Computed values

Calculations on the gas-phase protolysis transition state [PtF6···CH3CH(CH3)OH]‡ leading to Pt(CH3CH(CH3)O)F5 + HF (triplet pathway, step 2 of 2) with ωB97X-D3(BJ) yield a r_H–F (bond formed during the reaction) of 0.95 Å and a H-F MBO (bond formed on reaction) of 0.89.